AgC2N2H4S [#2]; DFT-PBEsol; cell length a 6.006 Å; lattice constant b 6.282 Å; unit cell dimension c 7.069 Å